Calculated properties

Formula	Case	Theory	Remark	Most negative segregation energy from an interstitial site in bulk CoSi (negative if segregation is favoured) [eV]
interstitial C at the coincidence interface of B20 CoSi(001) with TiN(001)	one solute per 0.77 nm² of interface, lattice-matched at 4:9 surface cells with a 0° twist, mismatch strain of -2.4% and -2.4% taken up by TiN	DFT-PBEsol	not checked against measurements; an idealized interface, with no sites tried inside the TiN; the interface was relaxed in a higher electronic state	-3.10